{"formula": "KIn2Cu3P2", "sg": "R-3m, No. 166", "xc": "PET-OMAD-S (machine-learned potential)", "remark": "doubtful: the cell is unstable against strain in DFT", "C11 [GPa]": 29.91, "C12 [GPa]": 37.57, "C13 [GPa]": 25.67, "C33 [GPa]": 38.28, "C44 [GPa]": 11.03}
{"formula": "Pt3Pd5", "sg": "R-3m", "case": "on the lattice of Pt3Ag5", "xc": "DFT (r2SCAN)", "mean NN distance [Å]": 2.822, "Pd-site bond length averaged over the 12 nearest neighbours [Å]": 2.846}